Simulation summary

formula; space group; functional; calculated bandgap energy [eV]
Al2PbPtSr; Fmm2, no. 42; HISS; 0.00
AgAuY2; Fm-3m, no. 225; DFT-HSE06; 0.00